Calculated properties

r2SCAN ΔSCF on r2SCAN+rVV10 geometries run on hydroxylated monoclinic HfO2(-111), with 2.3 terminal OH and 2.3 bridging OH per nm², surface Hf atom (bonded to 6 O, and to N of the adsorbate; 1.8 Å below the adsorbate-free surface's top heavy atom; one of 2 alike) beside the adsorbed product of the step O-H* + HfCp(NMe2)3 → O-Hf(NMe2)3* + CpH, coverage 0.76 per nm² (remark: its lab check passed, but had no case like this; its calibration, in a metal, may not carry over; the product may have lower forms; less sure for a transition metal in a compound) finished: Hf 4f7/2 binding energy (referenced to the vacuum level of the adsorbate-free surface, calibrated to one measured line) = 21.30 eV